In2SnBr2I2 [C2/m] was studied in DFT-PBEsol (remark: doubtful), where its one-third of the trace of the high-frequency dielectric tensor equals 8.147 and its zero-frequency electronic refractive index (directional average) equals 2.854.

Within DFT (r2SCAN), Ba4Li3AgP4 [Imm2] (remark: doubtful) is found to have a one-third of the trace of the high-frequency dielectric tensor of 8.071 and a zero-frequency electronic refractive index (directional average) of 2.841.

Within DFT-PBEsol, Ca3SnF2 [Cmcm] (+1.6% biaxial (001) strain at constant perpendicular cell length) (remark: doubtful) is found to have a one-third of the trace of the high-frequency dielectric tensor of 11.01 and a zero-frequency electronic refractive index (directional average) of 3.318.

Ca2SnGeS4 [P2/m] was studied in DFT-PBEsol (remark: doubtful), where its one-third of the trace of the high-frequency dielectric tensor equals 8.924 and its zero-frequency electronic refractive index (directional average) equals 2.987.

Within DFT-PBEsol, InOF [P21/c] (remark: doubtful) is found to have a one-third of the trace of the high-frequency dielectric tensor of 3.985 and a zero-frequency electronic refractive index (directional average) of 1.996.

RbKAuAs [P21/m] was studied in DFT (r2SCAN) (remark: doubtful), where its one-third of the trace of the high-frequency dielectric tensor equals 6.209 and its zero-frequency electronic refractive index (directional average) equals 2.492.

Within DFT-PBEsol, Mg4AsSe2Cl [I4/mmm] is found to have a one-third of the trace of the high-frequency dielectric tensor of 6.844 and a zero-frequency electronic refractive index (directional average) of 2.616.

SnSi6C7 [I-4m2] was studied in DFT-PBEsol (remark: doubtful), where its one-third of the trace of the high-frequency dielectric tensor equals 7.454, its orientation-averaged phonon thermal conductivity at 300 K equals 160.2 W/(m K), its in-plane (⊥ c) lattice thermal conductivity at 300 K equals 209.0 W/(m K), its directionally averaged lattice thermal conductivity at 300 K without isotope scattering equals 194.2 W/(m K) and its zero-frequency electronic refractive index (directional average) equals 2.730.

Mg2Cd3Se2Te3 [Imm2] was studied in r²SCAN+D4, where its one-third of the trace of the high-frequency dielectric tensor equals 6.019 and its zero-frequency electronic refractive index (directional average) equals 2.453.

Al3Ga2Sb2As3 [Cm] was studied in DFT-PBEsol (remark: doubtful), where its one-third of the trace of the high-frequency dielectric tensor equals 12.34 and its zero-frequency electronic refractive index (directional average) equals 3.512.

Within r²SCAN+D3(BJ), BaSrIn4O8 [Pm] is found to have a one-third of the trace of the high-frequency dielectric tensor of 3.861 and a zero-frequency electronic refractive index (directional average) of 1.965.

ScBS3 [C2/m] was studied in DFT-PBEsol (remark: doubtful), where its one-third of the trace of the high-frequency dielectric tensor equals 9.747 and its zero-frequency electronic refractive index (directional average) equals 3.122.

LaAuS3 [P21/m] was studied in DFT-PBEsol (remark: doubtful), where its one-third of the trace of the high-frequency dielectric tensor equals 9.435 and its zero-frequency electronic refractive index (directional average) equals 3.072.

Cu4TiTe4 [I-42m] (+1.5% strain along [110], no Poisson relaxation) was studied in DFT-PBEsol (remark: doubtful), where its one-third of the trace of the high-frequency dielectric tensor equals 13.53 and its zero-frequency electronic refractive index (directional average) equals 3.679.

CuAuAl2S4 [I-4] was studied in DFT-PBEsol (remark: doubtful), where its one-third of the trace of the high-frequency dielectric tensor equals 7.448 and its zero-frequency electronic refractive index (directional average) equals 2.729.

GeZr2C3 [P3m1] was studied in DFT (r2SCAN) (remark: doubtful), where its one-third of the trace of the high-frequency dielectric tensor equals 13.69 and its zero-frequency electronic refractive index (directional average) equals 3.700.

Li2MgZnH6 [R3] was studied in r²SCAN+D4, where its one-third of the trace of the high-frequency dielectric tensor equals 4.347, its zero-frequency electronic refractive index (directional average) equals 2.085 and its extraordinary minus ordinary refractive index equals 0.030.

Within DFT (r2SCAN), Hf2ZrSe4S2 [Cm] (remark: doubtful) is found to have a one-third of the trace of the high-frequency dielectric tensor of 10.20 and a zero-frequency electronic refractive index (directional average) of 3.193.

Within LDA+U, SrTiO3 [R-3] is found to have a one-third of the trace of the high-frequency dielectric tensor of 4.497, a zero-frequency electronic refractive index (directional average) of 2.120 and an extraordinary minus ordinary refractive index of -0.184. Measurements on SrTiO3 (Pm-3m) find a refractive index of 2.417 (at 580 nm). Measurements on SrTiO3 (perovskite, Pm-3m) find an electronic permittivity of 5.2. Measurements on SrTiO3 (phase not stated) find a size of the birefringence of 0.0024 (single crystal, fully 18O-substituted, approximate low-temperature maximum, under 1.40 kV/cm along [110], rotating analyzer).

Rb2K3AgO2Te [Pmm2] was studied in DFT (r2SCAN), where its one-third of the trace of the high-frequency dielectric tensor equals 3.214 and its zero-frequency electronic refractive index (directional average) equals 1.793.

CaBi2S3O [Cm] was studied in DFT-PBEsol, where its one-third of the trace of the high-frequency dielectric tensor equals 7.965 and its zero-frequency electronic refractive index (directional average) equals 2.822.

Ga4AlP3As2 [R3m] was studied in DFT-PBEsol (remark: doubtful), where its one-third of the trace of the high-frequency dielectric tensor equals 11.08 and its zero-frequency electronic refractive index (directional average) equals 3.328.

Bi2S2Se [Immm] was studied in DFT-PBEsol (remark: doubtful), where its one-third of the trace of the high-frequency dielectric tensor equals 17.04 and its zero-frequency electronic refractive index (directional average) equals 4.128.

K3Ag3Sb2 [R-3m] was studied in DFT-PBEsol (remark: doubtful), where its one-third of the trace of the high-frequency dielectric tensor equals 9.406 and its zero-frequency electronic refractive index (directional average) equals 3.067.